LAK on r2SCAN geometries run on amorphous In2O3, O atom (bonded to 4 In; 2.26 Å from the defect) at interstitial H (charge -1; as a hydroxyl; nearest metals In at 2.6 Å, In at 2.7 Å, In at 2.7 Å, In at 2.9 Å and In at 2.9 Å) (remark: such values missed their lab check; a learned potential made the glass; metals trap two of the electrons, and in HSE06 such forms are almost never as stable as charge +1; includes a lasting rearrangement of the glass; the sign means little, as η is near 1) finished: C_Q (e²qQ/h) of ¹⁷O = -1.67 MHz
LAK on r2SCAN geometries run on amorphous In-Zn oxide (In:Zn = 2:1), O atom (neighbours In at 2.01 Å (which has 5 O), In at 2.08 Å (5 O), In at 2.13 Å (6 O); 3.47 Å from the defect) at an O vacancy holding one H (charge +1; as H on metal; the missing O was bonded to 2 In and 1 Zn; nearest metals Zn at 1.8 Å, In at 2.1 Å, In at 2.6 Å, In at 3.7 Å and Zn at 3.8 Å) (remark: such values missed their lab check; a learned potential made the glass; includes a lasting rearrangement of the glass) finished: C_Q (e²qQ/h) of ¹⁷O = 4.47 MHz, η (EFG) = 0.84